When atomic I adsorbed on Si-terminated HfSi(210) (axes b < c < a) is calculated with detailed balance with unit sticking on RPBE//rev-vdW-DF2 (remark: the same calculation in rev-vdW-DF2 missed its lab check on binding energies), the lg(k_des/s⁻¹) at T = 200 °C is -12.0, the lg(k_des/s⁻¹) at T = 300 °C is -7.5 and the lg(k_des/s⁻¹) at T = 400 °C is -4.3.
When MoO2I2 adspecies on the Si termination of tetragonal MoSi2(112) is calculated with detailed balance with unit sticking on optB88-vdW//rev-vdW-DF2 (remark: the same calculation in rev-vdW-DF2 missed its lab check on binding energies; the surface itself rearranges; some starts fell apart, so it may be short-lived), the lg(k_des/s⁻¹) at T = 200 °C is -15.7, the lg(k_des/s⁻¹) at T = 300 °C is -9.7 and the lg(k_des/s⁻¹) at T = 400 °C is -5.6.
When HBr* on Si-terminated Mo5Si3(110) is calculated with detailed balance with unit sticking on optB88-vdW//rev-vdW-DF2 (remark: the same calculation in rev-vdW-DF2 missed its lab check on binding energies), the lg(k_des/s⁻¹) at T = 200 °C is 10.8, the lg(k_des/s⁻¹) at T = 300 °C is 11.4 and the lg(k_des/s⁻¹) at T = 400 °C is 11.8.
We ran detailed balance with unit sticking on RPBE//rev-vdW-DF2 on Co(Me-amd)2 adsorbed on Co/Si-terminated CoSi(100) (Me-amd: N,N'-dimethylacetamidinate) (remark: the same calculation in rev-vdW-DF2 missed its lab check on binding energies) and found that its lg(k_des/s⁻¹) at T = 200 °C is -1.1, its lg(k_des/s⁻¹) at T = 300 °C is 3.2 and its lg(k_des/s⁻¹) at T = 400 °C is 6.2.
When H2O2 adsorbed on Ni(111) is calculated with detailed balance with unit sticking on rev-vdW-DF2 (remark: this method missed its lab check on binding energies), the lg(k_des/s⁻¹) at T = 200 °C is 9.8, the lg(k_des/s⁻¹) at T = 300 °C is 10.7 and the lg(k_des/s⁻¹) at T = 400 °C is 11.3.
When the H2O adsorbate on a Ni/Si-terminated NiSi(010) slab (bulk axes b < a < c) is calculated with detailed balance with unit sticking on optB88-vdW//rev-vdW-DF2 (remark: the same calculation in rev-vdW-DF2 missed its lab check on binding energies), the lg(k_des/s⁻¹) at T = 200 °C is 10.3, the lg(k_des/s⁻¹) at T = 300 °C is 11.2 and the lg(k_des/s⁻¹) at T = 400 °C is 11.9.
When adsorbed CH3I on the Si-terminated (011) facet of PtSi (axes chosen so that b < a < c) is calculated with detailed balance with unit sticking on optB88-vdW//rev-vdW-DF2 (remark: the same calculation in rev-vdW-DF2 missed its lab check on binding energies), the lg(k_des/s⁻¹) at T = 200 °C is 9.4, the lg(k_des/s⁻¹) at T = 300 °C is 10.2 and the lg(k_des/s⁻¹) at T = 400 °C is 10.8.
When SiHF3 on δ-Ni2Si(100), Ni-terminated, in the b < a < c axis setting is calculated with detailed balance with unit sticking on rev-vdW-DF2 (remark: this method missed its lab check on binding energies; some starts fell apart, so it may be short-lived), the lg(k_des/s⁻¹) at T = 200 °C is 5.6, the lg(k_des/s⁻¹) at T = 300 °C is 7.4 and the lg(k_des/s⁻¹) at T = 400 °C is 8.7.
We ran detailed balance with unit sticking on rev-vdW-DF2 on Al(CH3)Cl2 adsorbed on the Cu(111) surface (remark: this method missed its lab check on binding energies) and found that its lg(k_des/s⁻¹) at T = 200 °C is 4.6, its lg(k_des/s⁻¹) at T = 300 °C is 6.6 and its lg(k_des/s⁻¹) at T = 400 °C is 8.1.
We ran detailed balance with unit sticking on rev-vdW-DF2 on WOCl3 adspecies on the Si termination of tetragonal WSi2(112) (remark: this method missed its lab check on binding energies; the surface itself rearranges; some starts fell apart, so it may be short-lived) and found that its lg(k_des/s⁻¹) at T = 200 °C is -12.4, its lg(k_des/s⁻¹) at T = 300 °C is -6.8 and its lg(k_des/s⁻¹) at T = 400 °C is -3.0.
When chd adsorbed on Ru(0001) (chd: 1,3-cyclohexadiene) is calculated with detailed balance with unit sticking on rev-vdW-DF2 (remark: this method missed its lab check on binding energies), the lg(k_des/s⁻¹) at T = 200 °C is -8.4, the lg(k_des/s⁻¹) at T = 300 °C is -3.8 and the lg(k_des/s⁻¹) at T = 400 °C is -0.6.
When Rh(CH2CHCHCH2)Cp adsorbed on Rh(211) is calculated with detailed balance with unit sticking on optB88-vdW//rev-vdW-DF2 (remark: the same calculation in rev-vdW-DF2 missed its lab check on binding energies), the lg(k_des/s⁻¹) at T = 200 °C is -23.1, the lg(k_des/s⁻¹) at T = 300 °C is -16.0 and the lg(k_des/s⁻¹) at T = 400 °C is -11.1.
When O2* on Si-terminated Mo3Si(110) is calculated with detailed balance with unit sticking on RPBE//rev-vdW-DF2 (remark: the same calculation in rev-vdW-DF2 missed its lab check on binding energies), the lg(k_des/s⁻¹) at T = 200 °C is -2.5, the lg(k_des/s⁻¹) at T = 300 °C is 0.8 and the lg(k_des/s⁻¹) at T = 400 °C is 3.0.
We ran detailed balance with unit sticking on r²SCAN+rVV10//rev-vdW-DF2 on CpH adsorbed on Si-terminated MnP-type RhSi(011) (axes b < a < c) (remark: the same calculation in rev-vdW-DF2 missed its lab check on binding energies) and found that its lg(k_des/s⁻¹) at T = 200 °C is -2.1, its lg(k_des/s⁻¹) at T = 300 °C is 1.4 and its lg(k_des/s⁻¹) at T = 400 °C is 3.9.
We ran detailed balance with unit sticking on optB88-vdW//rev-vdW-DF2 on CO2 adsorbed on the Mo(110) surface (remark: the same calculation in rev-vdW-DF2 missed its lab check on binding energies) and found that its lg(k_des/s⁻¹) at T = 200 °C is 0.2, its lg(k_des/s⁻¹) at T = 300 °C is 3.1 and its lg(k_des/s⁻¹) at T = 400 °C is 5.1.
When N2H4 adsorbed on the Ir(111) surface is calculated with detailed balance with unit sticking on r²SCAN+rVV10//rev-vdW-DF2 (remark: the same calculation in rev-vdW-DF2 missed its lab check on binding energies), the lg(k_des/s⁻¹) at T = 200 °C is -3.1, the lg(k_des/s⁻¹) at T = 300 °C is 0.4 and the lg(k_des/s⁻¹) at T = 400 °C is 2.9.